Q: What does r2SCAN+rVV10 give for the reaction [C4H9S]* + InMe3 → Me* + [C4H9S]InMe2 (InMe3 = trimethylindium) at a full inhibitor layer of butanethiol (bound by BuSH → C4H9S* + ½ H2; 5.6 per nm²) on bare TiN(100) (1.78 nm² cell) (remark: not checked against measurements; from a constrained structure, not a true saddle; its electronic state is in doubt; the constraint may raise the top; the reference layer relaxed to a lower form)?
A: The reaction barrier from the adsorbed state is 1.99 eV.

Q: What does ωB97M-V//r2SCAN+rVV10 give for the reaction O-H* + MoF6 → O-MoF5* + HF (with that O pulled off the surface) on hydroxylated monoclinic HfO2(-111), with 2.3 terminal OH and 2.3 bridging OH per nm² (1.31 nm² cell) (remark: r2SCAN+rVV10 missed its lab check on barriers; a lower path may exist; includes a rearrangement of the surface; the adsorbed and transition states count from slightly different forms of the surface; the adsorbed molecule has a nearly broken bond)?
A: The reaction barrier from the adsorbed state is 0.73 eV.